Simulation summary

Tris(methylcyclopentadienyl)yttrium adsorbed on a full inhibitor layer of aniline (bound by aniline → C6H6N* + ½ H2; 2.7 per nm²), less one molecule per cell, on bare (110) face of tungsten (surface cell area 1.48 nm²) was studied in rev-vdW-DF2//r2SCAN+rVV10 (remark: not checked against measurements), where its molecular adsorption energy (negative if bound) equals -1.32 eV.

Within ωB97M-V//r2SCAN+rVV10, bis(cyclopentadienyl)ruthenium adsorbed on hydroxylated m-HfO2(-111) (2.3 terminal OH/nm², 2.3 bridging OH/nm²) (surface cell area 1.31 nm²) (remark: not checked against measurements; the reference surface relaxed to a lower form) is found to have a molecular adsorption energy (negative if bound) of -0.91 eV.

Hydridodimethylaluminium adsorbed on bare Ru(0001) (1.01 nm² cell) was studied in RPBE//r2SCAN+rVV10 (remark: not checked against measurements), where its molecular adsorption energy (negative if bound) equals -1.30 eV.

Within RPBE//r2SCAN+rVV10, HfCl4 adsorbed on Cu(100)(c(2×2))-Cl with Cl at θ = 0.5 in hollow sites of fourfold coordination (surface cell area 1.01 nm²) (remark: not checked against measurements) is found to have a molecular adsorption energy (negative if bound) of 0.33 eV.

Mo(CO)6 adsorbed on a full inhibitor layer of hexafluoroacetylacetone (enol) (bound by Hhfac → C5HO2F6* + ½ H2; 2.8 per nm²), less one molecule per cell, on bare TiN(100) surface (surface cell area 1.78 nm²) was studied in r2SCAN+rVV10 (remark: not checked against measurements; its electronic state is in doubt), where its molecular adsorption energy (negative if bound) equals -0.80 eV.

Bis(1-dimethylamino-2-propoxo)copper adsorbed on methylated amorphous SiO2 with 2.8 Si-CH3/nm² and 1.4 OH/nm² (model of SiOCH) (surface cell area 1.45 nm²) was studied in rev-vdW-DF2//r2SCAN+rVV10 (remark: not checked against measurements; one patch of a glass that a learned potential made; the slab may have a lower form), where its molecular adsorption energy (negative if bound) equals -1.29 eV.

Within r2SCAN+rVV10, MoCl5 adsorbed on a full inhibitor layer of isopropanol (bound by iPrOH + OH* → C3H7O* + H2O; 3.6 per nm²) on a-Al2O3 (7.2 OH/nm²) (surface cell area 1.11 nm²) (remark: not checked against measurements; one patch of a glass that a learned potential made; the slab has a lower form) is found to have a molecular adsorption energy (negative if bound) of -0.42 eV.

Within r2SCAN+rVV10, MoCl5 adsorbed on H-covered Co(0001) (1 ML, fcc sites) (surface cell area 0.84 nm²) (remark: not checked against measurements; a structure isn't fully relaxed; the adsorbed molecule has a nearly broken bond) is found to have a molecular adsorption energy (negative if bound) of -0.93 eV.

Within rev-vdW-DF2//r2SCAN+rVV10, bis(ethylcyclopentadienyl)ruthenium adsorbed on a full inhibitor layer of 3-hexyne (bound by hexyne + H* → C6H11*; 2.7 per nm²), less one molecule per cell, on a-MoO3 surface (4.1 OH nm⁻²) representing the native oxide of molybdenum (surface cell area 1.46 nm²) (remark: not checked against measurements; one patch of a glass that a learned potential made) is found to have a molecular adsorption energy (negative if bound) of -0.73 eV.